Q: What does r²SCAN give for tetragonal Pt$_3$Pd$_4$Ni (I4/mmm, #139)?
A: The d$_{NN}$(Ni–Pd) is 2.70 Å, the d$_{NN}$(Pd–Pt) is 2.70 Å and the minimum Pt–Pt interatomic distance is 2.74 Å.

Task: estimate the r²SCAN result for hexagonal InHf$_4$AsN$_2$ (P-6m2, #187).
Answer: d$_{NN}$(Hf–N) 2.26 Å, d$_{NN}$(Hf–As) 2.67 Å and d$_{NN}$(Hf–In) 3.08 Å

Q: What does r²SCAN give for trigonal Rh$_9$Y$_3$B$_2$As (P-3m1, #164)?
A: The d$_{NN}$(Rh–B) is 2.05 Å, the d$_{NN}$(Rh–As) is 2.31 Å and the d$_{NN}$(Y–Rh) is 3.01 Å.

Q: What does r²SCAN give for L12 Pd$_3$Cr (Pm-3m, #221)?
A: The d$_{NN}$(Cr–Pd) is 2.75 Å.

Q: What does r2SCAN+U give for monoclinic Pu$_2$OCl$_3$ (C2/m, #12)?
A: The d$_{NN}$(Pu–O) is 2.33 Å and the d$_{NN}$(Pu–Cl) is 2.84 Å.

Task: estimate the r²SCAN result for orthorhombic BiZr$_3$N (Cmcm, #63).
Answer: d$_{NN}$(Zr–N) 2.27 Å and d$_{NN}$(Zr–Bi) 3.00 Å

Task: estimate the r2SCAN+U+rVV10 result for CsTlCrCl6 (P312).
Answer: d$_{NN}$(Cr–Cl) 2.35 Å, d$_{NN}$(Tl–Cl) 2.82 Å and d$_{NN}$(Cs–Cl) 3.42 Å

Task: estimate the r2SCAN+rVV10 result for monoclinic AgAcSrSe$_3$ (P2$_1$/m, #11).
Answer: d$_{NN}$(Ag–Se) 2.70 Å, d$_{NN}$(Ac–Se) 3.07 Å and d$_{NN}$(Sr–Se) 3.19 Å

Task: estimate the r2SCAN+rVV10 result for tetragonal In$_5$NaSe$_8$ (P-42m, #111).
Answer: d$_{NN}$(In–Se) 2.55 Å and d$_{NN}$(Na–Se) 2.82 Å

Task: estimate the r²SCAN result for trigonal magnesium orthosilicate (P-3m1, #164).
Answer: d$_{NN}$(Si–O) 1.61 Å and d$_{NN}$(Mg–O) 2.05 Å

Q: What does r²SCAN give for rhombohedral CuLiCsP (R3m, #160)?
A: The d$_{NN}$(Cu–P) is 2.40 Å, the d$_{NN}$(Li–P) is 2.44 Å and the d$_{NN}$(Cs–Li) is 3.30 Å.

Q: What does r2SCAN+rVV10 give for trigonal TbSrTlBr$_6$ (P-31c, #163)?
A: The d$_{NN}$(Tb–Br) is 2.81 Å, the d$_{NN}$(Sr–Br) is 3.03 Å and the d$_{NN}$(Tl–Br) is 3.28 Å.